[LDA] bilayer of WSSe (S-W-Se from the bottom) on WSSe (Se-W-S from the bottom) midway between AbA BcB and AbA CaC stacking, site order bottom to top, uppercase = anion, E_ext = D/ε0 along +z (up), fixed ions (remark: not checked against measurements): ΔE_tot w.r.t. AbA BcB stacking at an applied E-field of 2 V/nm = 18.28 meV per unit cell
[r²SCAN+rVV10] a bilayer of MoSSe (Se-Mo-S from the bottom) on MoSSe (S-Mo-Se from the bottom) midway between AbA BcB and AbA CaC stacking, sites lettered from the bottom, anions in capitals, in an applied vertical field D/ε0, positive upward, atoms held fixed (remark: not checked against measurements): ΔE_tot w.r.t. AbA BcB stacking at an applied E-field of 2 V/nm = 12.85 meV per unit cell